Simulation summary

[DFT-r2SCAN] MgCdHg2Se4 (I-42m), +1.6% uniaxial strain along [100]: lowest zone-center optical phonon frequency (negative if imaginary) = 21.70 cm⁻¹
[HSE06@PBE] cubic antiperovskite Ca3NSb, at 3 GPa: calculated Eg (direct) = 1.251 eV